Calculated properties

| crystal | symmetry | system | theory | remark | result |
|---|---|---|---|---|---|
| baddeleyite-type hafnia | - | nearest-neighbor Va_O–H_i pair, 4-fold Hf-coordinated O site, mean distance 2.20 Å, total magnetic moment 1 μB for q = 0 and 0 μB for q = -1, metastable configuration for q = 0 | r2SCAN meta-GGA | one charge is never the lowest (negative U) | ΔQ (0/-1) 4.22 amu^½ Å; largest single-atom relaxation between charge states 0 and -1 1.49 angstrom |
| beta-Si3N4 | P63/m | B on Si's site next to C on Si's site, net spin 0 μB at charge -1 and 1 μB at charge -2 | HSE06 hybrid DFT | the pair isn't bound at some charges | ΔQ (-1/-2) 3.32 amu^½ Å; largest single-atom relaxation between charge states -1 and -2 0.47 angstrom |
| wurtzite aluminum nitride | P6_3mc, no. 186 | Sr_Al defect, μ_tot(q = +1) = 2 μB, μ_tot(q = 0) = 1 μB | r2SCAN meta-GGA | - | ΔQ (+1/0) 1.76 amu^½ Å; largest single-atom relaxation between charge states +1 and 0 0.14 angstrom |